{"compound": "CaGeMg", "space_group": "No. 186", "system": "lattice parameters set to CaMgSn values", "method": "LDA", "calculated band gap Eg [eV]": 0.00}
{"compound": "Pd2B", "space_group": "P63/mmc", "method": "rMS-RPBEl", "E_form [eV atom⁻¹]": -0.17}
{"compound": "BaCu2AsP", "space_group": "I4mm", "method": "PBEsol", "D(E) averaged from about 0.2 eV below to about 0.2 eV above EF [states/eV per atom]": 0.481, "intraband plasma frequency ωp (isotropic average) [eV]": 4.454, "bare in-plane plasma frequency ωp,ab [eV]": 4.768, "c-axis Drude plasma frequency [eV]": 3.747, "orientation-averaged ρλ product [10⁻¹⁶ Ω m²]": 13.83, "in-plane ρλ product [10⁻¹⁶ Ω m²]": 12.22}
{"compound": "F6InRbSn", "space_group": "No. 1", "method": "r²SCAN", "remark": "doubtful", "E_form [eV atom⁻¹]": -2.71}
{"compound": "NbS3TeW", "space_group": "No. 156", "method": "rVV10", "K0 [GPa]": 54}
{"compound": "Co2NiTi", "space_group": "No. 123", "method": "r2SCAN+rVV10", "remark": "doubtful", "E_form [eV atom⁻¹]": -0.29}
{"compound": "tetragonal AgInSe2", "system": "uniaxial [110] strain of -3%", "method": "r²SCAN", "min. optical phonon freq. at Γ (imag. as negative) [1/cm]": 22.78}
{"compound": "Ca4S3Se", "space_group": "No. 123", "system": "1.5 GPa", "method": "LDA (VWN)", "calculated band gap Eg [eV]": 1.98}
{"compound": "Co4Fe3Ga", "space_group": "No. 123", "method": "r²SCAN", "lattice constant a [angstrom]": 4.013, "cell length c [angstrom]": 5.695, "density ρ [g cm⁻³]": 8.562, "mean distance to the closest neighbouring atom [angstrom]": 2.450}
{"compound": "rock-salt BaO", "method": "HSE06", "V/N [Å^3/atom]": 21.1}
{"compound": "Hg2S3Se2TeZn4", "space_group": "No. 5", "method": "r²SCAN", "V/N [Å^3/atom]": 24.1}
{"compound": "As6Ba3N8O6", "space_group": "No. 147", "method": "DD-RSH-CAM+SOC", "calculated band gap Eg [eV]": 5.85}